| Formula | Symmetry | Case | Functional | Remark | Result |
|---|---|---|---|---|---|
| Y2GaAl4Si | Amm2 | -1.5% biaxial strain in the (001) plane | PET-OMat-S (machine-learned potential) | - | E(ε) − E(0) 2.844 meV atom⁻¹; average in-plane stress (σxx + σyy)/2 (tensile > 0) -1.482 GPa |
| D019 V3Sn | - | ε_biax = -0.5% in the (0001) plane | PET-MAD-S 1.6 (machine-learned potential) | - | E(ε) − E(0) 0.535 meV atom⁻¹; average in-plane stress (σxx + σyy)/2 (tensile > 0) -1.124 GPa |
| tetragonal MoCo4Al5 | P4/mmm | ε_biax = -3% in the (100) plane | r2SCAN meta-GGA | doubtful | E(ε) − E(0) 19.91 meV atom⁻¹ |
| orthorhombic CrCu3 | Pmmn | +2% (001) biaxial strain, out-of-plane dimension fixed | PET-OMat-S (machine-learned potential) | - | E(ε) − E(0) 8.536 meV atom⁻¹; average in-plane stress (σxx + σyy)/2 (tensile > 0) 5.441 GPa |
| tetragonal Sr5Ag | P4/mmm | ε_biax = +2% in the (100) plane | r2SCAN meta-GGA | doubtful | E(ε) − E(0) 4.636 meV atom⁻¹ |
| tetragonal HfTiGe | P4/nmm | ε_biax = +3% in the (110) plane | PET-OMAD-S (machine-learned potential) | - | E(ε) − E(0) 26.05 meV atom⁻¹; average in-plane stress (σxx + σyy)/2 (tensile > 0) 7.680 GPa |
| hexagonal SiP2O7 | P63/m | ε_biax = +1% in the (0001) plane | MACE-MPA-0 (machine-learned potential) | - | E(ε) − E(0) 1.125 meV atom⁻¹; average in-plane stress (σxx + σyy)/2 (tensile > 0) 1.509 GPa |
| trigonal AgCu8 | P-31m | -0.5% axial strain in the [1-100] direction | EAM (force field) | - | E(ε) − E(0) 0.121 meV atom⁻¹; uniaxial stress (tension positive) -0.628 GPa |